Compound; Space group; Case; Functional; Remark; Result
monoclinic Br6CdMg2; C2/m; -; PET-OMat-S+D3(BJ) (machine-learned potential); -; lowest optical phonon at the zone centre (negative if imaginary) 41.77 cm⁻¹
ZrTi2Ta6; C2/m; -; DFT (r2SCAN); -; lowest optical phonon at the zone centre (negative if imaginary) 50.31 cm⁻¹
monoclinic C24H16; P21; P = 2 GPa; r2SCAN+D3(BJ); -; lowest optical phonon at the zone centre (negative if imaginary) 33.27 cm⁻¹
rhombohedral S; -; -; rev-vdW-DF2; -; lowest optical phonon at the zone centre (negative if imaginary) 97.68 cm⁻¹
cubic CdCu4Hf; F-43m; -; DFT (PBEsol); -; lowest optical phonon at the zone centre (negative if imaginary) 111.5 cm⁻¹
Si2Ge3C; Cm; -; SevenNet-0 (machine-learned potential); doubtful: it relaxed to a cell whose proportions differ from the given one's by over 8%; lowest optical phonon at the zone centre (negative if imaginary) 77.71 cm⁻¹
SrPb2Te3; P-3m1; -; DFT (PBEsol); -; "lowest optical phonon at the zone centre (negative if imaginary) 45.53 cm⁻¹; onset of strong absorption (10 per μm) 1.804 eV; reflectance at 589 nm 51.14 %; refractive index at 589 nm 5.692; extinction coefficient at 589 nm 1.347; refractive index at 193 nm 1.154"
monoclinic AuCuPd4; C2/m; -; PET-OMAD-S (machine-learned potential); -; lowest optical phonon at the zone centre (negative if imaginary) 103.8 cm⁻¹
orthorhombic Mo9Ta2Ti; Immm; -; SevenNet-l3i5 (machine-learned potential); -; lowest optical phonon at the zone centre (negative if imaginary) 92.23 cm⁻¹
Cd5Hg2Se7; R3m; -; SevenNet-l3i5 (machine-learned potential); -; lowest optical phonon at the zone centre (negative if imaginary) 16.11 cm⁻¹
Pb3Hg2Se2Te3; R3m; -; PET-OMat-S (machine-learned potential); -; lowest optical phonon at the zone centre (negative if imaginary) -41.64 cm⁻¹
trigonal MnNbTa; P3m1; -; DFT (PBEsol); -; lowest optical phonon at the zone centre (negative if imaginary) 169.3 cm⁻¹